Task: estimate the DFT-LDA result for a neutral In vacancy (site 5 of 7) in In7N6As [P1] (28-atom cell, from the pure elements) (remark: doubtful: it includes the strain energy of another functional's geometry).
Answer: E_f 3.14 eV

Task: estimate the r2SCAN meta-GGA result for Si substituting for As in Rb2SrCaAs2 [P-4m2] (1 in 8) (remark: doubtful: differences from other cells or methods may come from unequal k-meshes, smearings or other settings).
Answer: maximum local spin moment 0.479 μB